- B19 VPt (Pmma): DFT (PBEsol) mean density of states in a window of roughly ±0.2 eV centred on E_F 0.943 states/eV per atom, mean Fermi velocity ⟨v_F⟩ 3.321 10⁵ m/s, G_Hill 132.7 GPa, VRH-averaged elastic modulus E 341.7 GPa, Voigt-Reuss-Hill Poisson ratio ν_VRH 0.288, longitudinal sound velocity v_l (polycrystalline) 5.473 km/s
- NbAuAl (I4mm): r²SCAN-L mean density of states in a window of roughly ±0.2 eV centred on E_F 0.593 states/eV per atom, mean Fermi velocity ⟨v_F⟩ 3.666 10⁵ m/s
- CaScB4 (P6/mmm): BEEF-vdW mean density of states in a window of roughly ±0.2 eV centred on E_F 0.219 states/eV per atom
- Ba2PtCuSb2 (P-6m2): mBEEF mean density of states in a window of roughly ±0.2 eV centred on E_F 0.380 states/eV per atom
- La2Pt2Al (Immm): r²SCAN+rVV10 mean density of states in a window of roughly ±0.2 eV centred on E_F 0.694 states/eV per atom
- CoInSn4 (P4/mmm): LAK mean density of states in a window of roughly ±0.2 eV centred on E_F 0.590 states/eV per atom
- BaPtZn2 (R-3m): WC mean density of states in a window of roughly ±0.2 eV centred on E_F 0.561 states/eV per atom, mean Fermi velocity ⟨v_F⟩ 4.968 10⁵ m/s
- Sc2AlIn (Fm-3m), same cell size and shape as Sc2ZnIn: DFT (r2SCAN) mean density of states in a window of roughly ±0.2 eV centred on E_F 0.454 states/eV per atom, mean Fermi velocity ⟨v_F⟩ 2.891 10⁵ m/s
- Nb2W2CN3 (Pmm2), same cell size and shape as V2W2CN3: rVV10 mean density of states in a window of roughly ±0.2 eV centred on E_F 0.267 states/eV per atom
- MnCo2Ge (Fm-3m): HISS mean density of states in a window of roughly ±0.2 eV centred on E_F 0.395 states/eV per atom, degree of spin polarisation around E_F -51.48 %, largest on-site spin moment 4.180 μB; vs expt.: ordered moment = 3.61 μB (for Mn, spin moment, neutron scattering)
- Zn3Ag (Cmmm): r²SCAN+D3(BJ) mean density of states in a window of roughly ±0.2 eV centred on E_F 0.228 states/eV per atom, mean Fermi velocity ⟨v_F⟩ 11.51 10⁵ m/s
- Sc2PN (P4/mmm), at 4.5 GPa: DFT (PBEsol) mean density of states in a window of roughly ±0.2 eV centred on E_F 0.079 states/eV per atom
- TiIrRhPt (Pmmm), under uniaxial strain of -1.5% in the [100] direction: SCAN mean density of states in a window of roughly ±0.2 eV centred on E_F 0.369 states/eV per atom, mean Fermi velocity ⟨v_F⟩ 6.029 10⁵ m/s
- BaLa2Co (R3m): DFT (r2SCAN) mean density of states in a window of roughly ±0.2 eV centred on E_F 0.937 states/eV per atom, mean Fermi velocity ⟨v_F⟩ 3.077 10⁵ m/s
- ZrTaSnS6 (P3m1): r²SCAN+D3(BJ) mean density of states in a window of roughly ±0.2 eV centred on E_F 0.277 states/eV per atom
- SrNiSi (P4/nmm): DFT (r2SCAN) mean density of states in a window of roughly ±0.2 eV centred on E_F 0.581 states/eV per atom
- Pd2AgGa (P4/mmm): DFT (PBEsol) mean density of states in a window of roughly ±0.2 eV centred on E_F 0.293 states/eV per atom, mean Fermi velocity ⟨v_F⟩ 8.617 10⁵ m/s, G_Hill 51.61 GPa, VRH-averaged elastic modulus E 139.6 GPa, c11 224.8 GPa, c12 112.5 GPa
- Au2In3 (P-3m1): DFT-LDA mean density of states in a window of roughly ±0.2 eV centred on E_F 0.358 states/eV per atom
- B19 TiPd (Pmma), +1.2% biaxial strain in the (100) plane: DFT (PBEsol) mean density of states in a window of roughly ±0.2 eV centred on E_F 1.198 states/eV per atom, mean Fermi velocity ⟨v_F⟩ 2.848 10⁵ m/s, energy difference ΔE with respect to the unstrained lattice 2.726 meV/atom, half-trace of the in-plane stress tensor (compression negative) 2.776 GPa
- CoPtSe4 (P2/m): sX-LDA mean density of states in a window of roughly ±0.2 eV centred on E_F 0.270 states/eV per atom
- ScHfP2 (P4/mmm): DFT (PBEsol) mean density of states in a window of roughly ±0.2 eV centred on E_F 0.327 states/eV per atom, mean Fermi velocity ⟨v_F⟩ 7.473 10⁵ m/s, G_Hill 80.52 GPa, VRH-averaged elastic modulus E 200.3 GPa, c11 229.8 GPa, c12 120.2 GPa
- Rh5Pt (P4/mmm): HSE12s+SOC mean density of states in a window of roughly ±0.2 eV centred on E_F 0.896 states/eV per atom
- ZrMoS2Te2 (P-6m2): DFT-LDA mean density of states in a window of roughly ±0.2 eV centred on E_F 0.617 states/eV per atom, largest on-site spin moment 0.000 μB
- CsNa2Au3 (P4/mmm): DFT-LDA mean density of states in a window of roughly ±0.2 eV centred on E_F 0.230 states/eV per atom